Simulation summary

| Crystal | Symmetry | Method | Remark | Result |
|---|---|---|---|---|
| hexagonal Cs2NaBi | P6_3/mmc | HSE | - | computed band gap 0.60 eV |
| NiPt3Sn | Pnma | r²SCAN | - | mean Bader basin volume (Ni) 10.4 Å³; mean Bader basin volume (Pt) 17.6 Å³; mean Bader basin volume (Sn) 13.7 Å³ |
| Tl2PbMnBr6 | R-3 | r²SCAN+U+rVV10 | - | mean Bader charge (Tl) 0.72 e; mean Bader charge (Pb) 1.21 e; mean Bader charge (Mn) 1.36 e; mean Bader charge (Br) -0.67 e |
| Mg2Pt8As | P4/mmm | r²SCAN | - | states at the Fermi level 0.74 per eV per atom |
| tetragonal VMn3Pd12 | P4/mmm | r²SCAN | - | mean Bader basin volume (V) 10.0 Å³; mean Bader basin volume (Mn) 10.9 Å³; mean Bader basin volume (Pd) 16.1 Å³ |
| monoclinic Rh6PtCu | C2/m | r²SCAN | - | unscreened plasma energy of free electrons 4.21 eV; least unscreened plasma energy over polarisations 3.80 eV; lowest plasmon 8.75 eV; plasmonic quality −ε1/ε2 at 633 nm 1.1; sunlight absorbed by an opaque piece 18 %; daylight through a 10 nm film 11 % |
| monoclinic Rb3NiO3 | C2/m | r²SCAN+U | - | nearest neighbours (Ni–O) 1.83 Å; nearest neighbours (Rb–O) 2.71 Å |
| orthorhombic TiGe | Pnma | r²SCAN | - | elastic constant (C44) 59.4 GPa; elastic constant (C55) 73.8 GPa; elastic constant (C66) 128 GPa |
| orthorhombic Ba3CuGa4 | Pmmn | r²SCAN | - | reflectance (450 nm) 48 %; reflectance (550 nm) 50 %; reflectance (633 nm) 51 %; reflectance (650 nm) 51 % |
| tetragonal NiAl8 | I4/mmm | r²SCAN | metallic, and in good metals electrons carry most of the heat | bulk over shear modulus 2.56; longitudinal sound speed 6.90 km/s; transverse sound speed 3.50 km/s; mean sound speed 3.92 km/s; Debye temperature 473 K; minimum lattice thermal conductivity 1.3 W/(m K) |
| monoclinic MnC6N2H4Br2 | P2_1 | r²SCAN+rVV10 | - | mean spins with what they induce (Mn) 5 μB |
| orthorhombic SrCoGe3 | Cmmm | r²SCAN | - | volume 19.8 Å³/atom |
| hexagonal Na6ZnS4 | P6_3mc | r²SCAN | - | bulk modulus 34 GPa |
| monoclinic KCu7CdO2(SeO3)2Cl9 | C2/m | r²SCAN | - | electron mass (along b) 3.5 m_e; electron mass (along a) 6.2 m_e; electron mass (along c) 16 m_e |
| monoclinic Pd5Ag7 | C2/m | r²SCAN | - | nearest neighbours (Pd–Ag) 2.80 Å; nearest neighbours (Pd–Pd) 2.81 Å |
| tetragonal Ti3Ir2Ga | P4/mmm | r²SCAN | - | net moment 0.00 μB/atom |